DFT results

compound & case & theory & remark & 0 K dissociation energy [eV] \\
\hline
gas-phase dissociation GeHMeCl2⁺ → GeHMeCl⁺ + Cl & - & ωB97M-V//ωB97X-D3(BJ) & not checked against measurements & 1.00 \\
the gas-phase dissociation WOCl2⁺ → WOCl⁺ + Cl & - & ωB97M-V//ωB97X-D3(BJ) & not checked against measurements & 4.42 \\
gas-phase dissociation WPhF5⁺ (rearranged) → WPhF4 + F⁺ & - & ωB97M-V//ωB97X-D3(BJ) & not checked against measurements & 12.37 \\
NH$_2$ elimination from gaseous W(NH$_2$)$_2$⁺ yielding W(NH$_2$)⁺ & - & ωB97M-V//ωB97X-D3(BJ) & not checked against measurements & 4.35 \\
gas-phase dissociation GaH2Et⁺ → GaHEt⁺ + H & - & ωB97M-V//ωB97X-D3(BJ) & not checked against measurements & 0.96 \\
gas-phase dissociation GaMe2(SiH3)⁺ → GaMe(SiH3) + CH3⁺ & - & ωB97M-V//ωB97X-D3(BJ) & not checked against measurements & 4.65 \\
gas-phase dissociation HNEtMe⁺ → CH2NHMe + CH3⁺ & parent molecule: ethylmethylamine & ωB97M-V//ωB97X-D3(BJ) & not checked against measurements & 5.12 \\
gas-phase dissociation GaMe2(hfac)⁺ → GaMe(hfac)⁺ + CH3 & hfac: hexafluoroacetylacetonato & ωB97M-V//ωB97X-D3(BJ) & not checked against measurements & 0.66 \\
gas-phase dissociation ZnEt2(OH2)⁺ → ZnEt2 + H2O⁺ & - & ωB97M-V//ωB97X-D3(BJ) & not checked against measurements & 5.14 \\
the gas-phase dissociation Ta(NtBu)(OH)2⁻ → Ta(OH)2 + NtBu⁻ & - & ωB97M-V//ωB97X-D3(BJ) & not checked against measurements; a ground state's spin is unsure & 6.17 \\
gas-phase dissociation Ir(Me-amd)2⁻ → Ir(Me-amd)⁻ (rearranged) + Me-amd & Me-amd: N,N'-dimethylacetamidinato & ωB97M-V//ωB97X-D3(BJ) & not checked against measurements; includes a large, rough spin-orbit shift; more diffuse functions might bind the anion more & 4.20 \\
gas-phase elimination of an atomic chlorine anion from CuCl(NH$_3$)⁻ to leave Cu(NH$_3$) & - & ωB97M-V//ωB97X-D3(BJ) & not checked against measurements & 1.63 \\
gas-phase dissociation SiH2MeCl⁻ → SiH2Me⁻ + Cl & - & ωB97M-V//ωB97X-D3(BJ) & not checked against measurements; the ion is at best metastable & 3.11 \\
SCl⁻ formation by gas-phase elimination of atomic F from SFCl⁻ & - & ωB97M-V//ωB97X-D3(BJ) & not checked against measurements & 2.85 \\
CN elimination from gaseous CF$_3$CN⁺ yielding CF$_3$⁺ & parent molecule: trifluoroacetonitrile & ωB97M-V//ωB97X-D3(BJ) & not checked against measurements & 0.47 \\
gas-phase dissociation BCl2(NEt2)⁺ → BCl2⁺ + NEt2 & - & ωB97M-V//ωB97X-D3(BJ) & not checked against measurements & 3.73 \\